DFT results

3C-SiC in F-43m, Mn on Si's site, 3C polytype, charge 0, spin 3/2, about Cs symmetry, nucleus: Mn with 4 C at 1.97 to 1.99 Å, part of the defect and with the most spin
functional: HSE06
net unpaired spin inside the atomic Voronoi polyhedron: 3.360 electrons
l = 0 projected spin population in the atom's PAW sphere: 0.027 electrons
spin-up minus spin-down p occupation in the atom's PAW sphere: 0.015 electrons
d-orbital spin population in the atom's PAW sphere: 3.218 electrons

monoclinic HfO<sub>2</sub> in P2<sub>1</sub>/c, indium-carbon pair (InHf–CO), charge 0, spin 1/2, on the O site with 3 Hf at a mean 2.08 Å, about C1 symmetry, nucleus: C with 1 O at 1.45 Å, 1 In at 2.10 Å and 1 Hf at 2.24 Å, part of the defect and with the most spin
functional: r²SCAN on HSE06 geometries
net unpaired spin inside the atomic Voronoi polyhedron: 0.751 electrons